DFT results

TiNb2Zn in P4/mmm by DFT (r2SCAN) -> L* value 81, redness (a*) 0.00, b* value 1, CIELAB chroma 1
BaSrAgGe in F-43m by DFT (r2SCAN) -> L* value 74, redness (a*) 0.00, b* value -14, CIELAB chroma 14
Nb<sub>2</sub>PtSe<sub>2</sub>S<sub>4</sub> in C2/m by r2SCAN+rVV10 -> L* value 66, redness (a*) -1, b* value -2, CIELAB chroma 2
Y<sub>3</sub>Pt<sub>2</sub>Al<sub>9</sub> in Immm by DFT (r2SCAN) -> L* value 79, redness (a*) 0.00, b* value 2, CIELAB chroma 2
La<sub>2</sub>MgIn in Pmmm by DFT (r2SCAN) -> L* value 82, redness (a*) -1, b* value 5, CIELAB chroma 5
BaPd5Ge3 in Cmcm by DFT (r2SCAN) -> L* value 79, redness (a*) 0.00, b* value 5, CIELAB chroma 5
Ta<sub>3</sub>Cr in P4/mmm by DFT (r2SCAN) -> L* value 77, redness (a*) 2, b* value 0.00, CIELAB chroma 2
Li2PdIn in F-43m by DFT (r2SCAN) -> L* value 92, redness (a*) -4, b* value 24, CIELAB chroma 25
Ba<sub>2</sub>EuReO<sub>6</sub> in I4/m by DFT (r2SCAN) -> L* value 39, redness (a*) -2, b* value -9, CIELAB chroma 10
Sm<sub>3</sub>Rh<sub>2</sub> in R-3 by DFT (r2SCAN) -> L* value 80, redness (a*) -1, b* value 0.00, CIELAB chroma 1
Hf<sub>4</sub>AlGeC<sub>2</sub> in P-6m2 by DFT (r2SCAN) -> L* value 74, redness (a*) 4, b* value 4, CIELAB chroma 6
CaAl4 in I4/mmm by DFT (r2SCAN) -> L* value 82, redness (a*) 2, b* value -7, CIELAB chroma 7
BaYAu<sub>2</sub>Sb<sub>2</sub> in P-3m1 by r2SCAN+rVV10 -> L* value 77, redness (a*) -1, b* value 9, CIELAB chroma 9
Y<sub>2</sub>InN in R-3m by DFT (r2SCAN) -> L* value 74, redness (a*) 2, b* value 9, CIELAB chroma 9
Ba2MgIn3Al4 in P-4m2 by DFT (r2SCAN) -> L* value 82, redness (a*) 2, b* value -2, CIELAB chroma 2
TiPd<sub>5</sub>In<sub>2</sub> in I4/mmm by DFT (r2SCAN) -> L* value 85, redness (a*) -4, b* value 2, CIELAB chroma 4